Calculated properties

C15H15FN4O4 (space group P-1)
functional: HSE
calculated band-gap energy: 4.1 eV

GaAgTeSe (space group I2_12_12_1, No. 24)
functional: r2SCAN+rVV10
Te 5s-band center vs. VBM (occupied states): -11.23 eV
5p orbital population per Te atom (occupied states): 4.4
Te 5p-band center vs. VBM (occupied states): -2.61 eV
4p orbital population per Se atom (occupied states): 4.6
Se 4p-band center vs. VBM (occupied states): -3.09 eV

HfPuCl6 (space group C2/m, No. 12)
functional: HSE
calculated spin-resolved band gap (one channel): 5.32 eV

Al2Y6SiS14 (space group P3, No. 143)
functional: HSE
calculated min. direct gap: 3.59 eV
calculated Eg (with SOC): 3.39 eV

MnMg2Tl3Cl9 (space group P-3m1, No. 164)
functional: r2SCAN+U+rVV10
mh (∥ ab): 1.7 m_0
c-axis hole effective mass: 8.1 m_0

Hf3Rh2CuZn3 (space group P-62m)
functional: r²SCAN
average interband dielectric loss factor ε″ over the 800–2500 nm band: 49

Sr2MgAu3Sn4 (space group P-4m2), 119Sn Mössbauer spectrum
functional: r²SCAN
mean IS (vs. CaSnO3 or SnO2): 2.01 mm/s

Ca2AsAt (space group R-3m, No. 166)
functional: HSE
calculated min. direct gap: 2.38 eV
calculated Eg (with SOC): 2.08 eV
calculated direct gap Eg,dir with spin-orbit coupling included: 2.19 eV

InZrSc4 (space group Pmmm, No. 47)
functional: r²SCAN
worst-axis resistivity scaling figure of merit ρ0 × λ: 29.3 ×10⁻¹⁶ Ω m²
spin polarization of the current: -10 %

Cu2Mg4La (space group Cmmm, No. 65)
functional: r²SCAN
absolute value of eQV_zz/h at the copper nucleus: 13.1 MHz
maximum copper nuclear quadrupole resonance (NQR) frequency: 6.54 MHz

Sn6Ru3Ba (space group Cmcm, No. 63)
functional: r²SCAN
ΔHf: -0.3 eV/atom

CrLa2N3 (space group C2/c, No. 15)
functional: r²SCAN
lanthanum 5d density of states at the Fermi energy per eV per lanthanum atom: 0.20
lanthanum 4f density of states at the Fermi energy per eV per lanthanum atom: 0.059
chromium 3d density of states at the Fermi energy per eV per chromium atom: 0.65
nitrogen 2p density of states at the Fermi energy per eV per nitrogen atom: 0.13

SnSbTeSe2 (space group P2_1/m, No. 11)
functional: r2SCAN+rVV10
worst-axis resistivity scaling figure of merit ρ0 × λ: 87.4 ×10⁻¹⁶ Ω m²

Ta12Sn3Sb (space group Pmmm)
functional: r²SCAN
electric field gradient Vzz at Sb: -0.67 ×10²¹ V/m²
electric field gradient asymmetry η at the antimony nucleus: 0.63
absolute value of eQV_zz/h at the antimony nucleus: 8.78 MHz
maximum antimony nuclear quadrupole resonance (NQR) frequency: 2.47 MHz

Bi3Mn2Sb3O14 (space group R-3m)
functional: r2SCAN+U
dE_g/dP: -11.6 meV/GPa
calculated band gap volume deformation potential: 1.93 eV
logarithmic derivative of the magnetic moment with respect to volume: 0.05
bulk modulus B: 167 GPa

SrK2F6 (space group P-1, No. 2)
functional: r²SCAN
DOS effective mass md* of the conduction band: 31 m_0
effective density of states in the conduction band at 300 K: 4.4e+21 cm⁻³
effective mass (holes): 7.7 m_0
density of states effective mass of holes: 20 m_0
valence band effective density of states Nv at 300 K: 2.2e+21 cm⁻³
energy separation between the two highest valence bands: 0.01 eV